According to LDA on r²SCAN+rVV10 geometries, a freestanding (110)-oriented film of rocksalt AlN (Fm-3m, 10 cation layers thick) (2×2 lateral supercell (A = 46 Å²), top and bottom surfaces each carrying 2 H₂O) (remark: not checked against measurements) has an E − E(bulk P63mc wurtzite + free H₂O) at 0 K of 233.3 meV per cation and a bulk energy of the source polymorph relative to wurtzite (P63mc) of 188.1 meV per cation.